Computed values

simple cubic Bi (Pm-3m) was studied in PBEsol, where its elastic constant C44 equals 4.62 GPa.
Within LDA, rocksalt zirconium nitride (Fm-3m) is found to have a density of states at the Fermi level of 0.322 states/eV per atom and a mean Fermi velocity of 10.55 10⁵ m/s.